{"formula": "ZrOF₂", "sg": "Pca2₁, orthorhombic", "xc": "r2SCAN with spin–orbit coupling", "band gap E_g including spin-orbit coupling (r2SCAN) [eV]": 4.75}
{"formula": "Zr₄O₅N₂", "sg": "P1, triclinic", "xc": "r2SCAN with spin–orbit coupling", "band gap E_g including spin-orbit coupling (r2SCAN) [eV]": 2.90}
{"formula": "ordered Cs₁.₅Rb₁.₅Bi", "sg": "P3m1, trigonal", "xc": "r2SCAN with spin–orbit coupling", "band gap E_g including spin-orbit coupling (r2SCAN) [eV]": 0.00}
{"formula": "Na₂CoAuH₆", "sg": "P3̄m1, trigonal", "xc": "r2SCAN with spin–orbit coupling", "band gap E_g including spin-orbit coupling (r2SCAN) [eV]": 1.13}
{"formula": "LiUO₂(PO₄)·4H₂O", "sg": "P4/n, tetragonal", "xc": "r2SCAN with spin–orbit coupling", "band gap E_g including spin-orbit coupling (r2SCAN) [eV]": 2.59}
{"formula": "C₄H₁₀Cl₄HfSe₂", "sg": "P2₁, monoclinic", "xc": "r2SCAN with spin–orbit coupling", "band gap E_g including spin-orbit coupling (r2SCAN) [eV]": 3.73}
{"formula": "CsNaTiF₆", "sg": "Pbcm, orthorhombic", "xc": "r2SCAN with spin–orbit coupling", "band gap E_g including spin-orbit coupling (r2SCAN) [eV]": 5.38}
{"formula": "Ba₂GaGeN", "sg": "P2₁/m, monoclinic", "xc": "r2SCAN with spin–orbit coupling", "band gap E_g including spin-orbit coupling (r2SCAN) [eV]": 0.12}
{"formula": "K3YBi2S6", "sg": "C2/m", "xc": "r2SCAN with spin–orbit coupling", "band gap E_g including spin-orbit coupling (r2SCAN) [eV]": 1.90}
{"formula": "Ca₆N₃HBr₂", "sg": "P3̄m1, trigonal", "xc": "r2SCAN with spin–orbit coupling", "band gap E_g including spin-orbit coupling (r2SCAN) [eV]": 2.67}
{"formula": "SeS", "sg": "P1, triclinic", "xc": "r2SCAN with spin–orbit coupling", "band gap E_g including spin-orbit coupling (r2SCAN) [eV]": 1.58}
{"formula": "C12H16FeN6O2S2", "sg": "P-1", "xc": "r2SCAN with spin–orbit coupling", "band gap E_g including spin-orbit coupling (r2SCAN) [eV]": 1.17}
{"formula": "Ba(SH)2", "sg": "P-3m1", "xc": "r2SCAN with spin–orbit coupling", "band gap E_g including spin-orbit coupling (r2SCAN) [eV]": 3.51}
{"formula": "AgAlGe2O6", "sg": "C2/c", "xc": "r2SCAN with spin–orbit coupling", "band gap E_g including spin-orbit coupling (r2SCAN) [eV]": 1.94}
{"formula": "C₁₈H₃₂N₈O₆PtS₄", "sg": "P1̄, triclinic", "xc": "r2SCAN with spin–orbit coupling", "band gap E_g including spin-orbit coupling (r2SCAN) [eV]": 1.44}
{"formula": "LiAlPo₂", "sg": "I4̄2d, tetragonal", "xc": "r2SCAN with spin–orbit coupling", "band gap E_g including spin-orbit coupling (r2SCAN) [eV]": 1.13}